According to rVV10, PbHg2SeTe2 (space group P3m1) has a formation energy of -0.16 eV/atom. According to MACE-MPA-0 (machine-learned potential), Ru7Ir (space group Fmm2) has a formation energy of -0.03 eV/atom. According to LDA, Au4AgIn (space group C2/m) has a formation energy of -0.12 eV/atom. According to r2SCAN, CaSb2SnO6 (space group R3) (remark: doubtful) has a formation energy of -1.86 eV/atom. At the PBEsol level, MgZr3N4 (space group I4/mmm) shows a formation energy of -1.74 eV/atom. At the PET-OMAD-S+D3(BJ) (machine-learned potential) level, CaAg2S2 (space group P-3m1) shows a formation energy of -0.99 eV/atom. At the r2SCAN level, Cd2ZnSe2Te (space group P3m1) shows a formation energy of -0.70 eV/atom. According to PET-OMat-S (machine-learned potential), HfNbN2 (space group Pmma) has a formation energy of -1.41 eV/atom. According to HSE06, FePd (iron palladium) (space group I4_1/amd) has a formation energy of -0.26 eV/atom. At the rVV10 level, Cu2Si (space group Immm) shows a formation energy of 0.08 eV/atom. According to HSE06, Ag2CdSnS4 (space group I-42m) has a formation energy of -0.46 eV/atom. When Ag2CdSnS4 (phase not stated) is measured, the formation enthalpy is -383.3 kJ/mol (298 K). According to HSE06, TiNi2P2 (space group P-3m1) has a formation energy of -0.84 eV/atom. At the MS-B86bl level, AuCu2AsTe4 (space group I-42m) (remark: doubtful: it includes the strain energy of another functional's geometry) shows a formation energy of -0.03 eV/atom. At the optB88-vdW level, Sr2IrRuFe2Ge4 (space group C222) (remark: doubtful: it includes the strain energy of another functional's geometry) shows a formation energy of -0.41 eV/atom. According to r2SCAN+rVV10, Pb2Ge2SeTe3 (space group R-3m) has a formation energy of -0.25 eV/atom. According to PET-OMAD-S (machine-learned potential), MgCdS2 (space group R3m) has a formation energy of -1.02 eV/atom.